DFT results

Compound; Symmetry; Case; Method; Remark; Result
wurtzite GaN; P6_3mc; Al–F defect pair (Al(Ga)–F(i)), charge 0, spin 1/2, about Cs symmetry, nucleus: F with 1 Al at 1.72 Å, part of the defect, 2.1 Å from the atom with the most spin; PBEsol on HSE06 geometries; "this charge is never the stable one; in a test radical the isotropic part was over 25% off the all-electron value"; "isotropic ¹⁹F hyperfine coupling constant 344 MHz; axial component b of the fluorine-19 hyperfine interaction (A∥ = a_iso + 2b) 175 MHz"
monoclinic HfO2; -; F–La defect pair (F(O)–La(Hf)), charge -1, spin 1/2, on the O site with 3 Hf at a mean 2.08 Å, about C1 symmetry, nucleus: F with 2 Hf at 2.12 to 2.20 Å, 1 La at 2.34 Å and 1 O at 2.42 Å, part of the defect, 2.12 Å from the atom with the most spin; PBEsol on HSE06 geometries; "this charge is never the stable one; in a test radical the isotropic part was over 25% off the all-electron value"; "isotropic ¹⁹F hyperfine coupling constant 10.6 MHz; axial component b of the fluorine-19 hyperfine interaction (A∥ = a_iso + 2b) 5.71 MHz"
β-Ga2O3; C2/m; F on O's site next to Mg on Ga's site, charge +1, spin 1/2, on the O site with 3 Ga at a mean 1.91 Å and the Ga site with 6 O at a mean 2.00 Å, about C1 symmetry, nucleus: F with 1 Ga at 1.90 Å and 1 Mg at 2.11 Å, part of the defect, 3.1 Å from the atom with the most spin; PBEsol on HSE06 geometries; in a test radical the isotropic part was over 25% off the all-electron value; "isotropic ¹⁹F hyperfine coupling constant -3.43 MHz; axial component b of the fluorine-19 hyperfine interaction (A∥ = a_iso + 2b) 0.28 MHz"
HfO4Si; I4_1/amd; F–P defect pair (F(O)–P(Si)), charge -1, spin 1/2, about C1 symmetry, nucleus: F with 2 Hf at 2.06 to 2.21 Å and 1 O at 2.36 Å, part of the defect, 2.65 Å from the atom with the most spin; DD-PBE0 on HSE06 geometries; this charge is never the stable one; "isotropic ¹⁹F hyperfine coupling constant 185 MHz; axial component b of the fluorine-19 hyperfine interaction (A∥ = a_iso + 2b) 18.7 MHz; spin density integrated over the atom's Voronoi cell 0.030 electrons"